Simulation summary

r²SCAN predicts that a free-standing 0.67 nm thick (10-11) film of Ti [P63/mmc] (6 atomic layers, both faces Ti-terminated and cut 0.37 Å above the next layer) (remark: magnetic here, unlike the bulk, perhaps spuriously) has a relaxed interlayer spacing (layers 1 and 2 from the top) of 0.372 Å, a relaxed interlayer spacing (layers 2 and 3 from the top) of 1.772 Å and a relaxed interlayer spacing (layers 3 and 4 from the top) of 0.311 Å.

r²SCAN gives a free-standing 0.8 nm thick (10-10) film of Pt2Al3 [P-3m1] (7 atomic layers, both faces Al-terminated) a relaxed interlayer spacing (layers 1 and 2 from the top) of 1.204 Å, a relaxed interlayer spacing (layers 2 and 3 from the top) of 1.201 Å and a relaxed interlayer spacing (layers 3 and 4 from the top) of 1.195 Å.